{"formula": "BC8 carbon", "case": "+1.2% isotropic strain within the (110) plane", "xc": "DFT-r2SCAN", "CBM effective mass [m_0]": 0.40, "measured": "unstrained C (diamond, Fd-3m): electron mass 0.386 m_e (single crystal, conductivity, time-resolved cyclotron resonance)"}
{"formula": "Al1 H1 O2", "case": "freestanding sheet, uniaxially strained in-plane by +2.4%, normal to a shortest lattice vector", "xc": "DFT-PBE", "remark": "doubtful: the differences between the cells may be largely numerical noise or rounding", "CBM effective mass [m_0]": 0.67}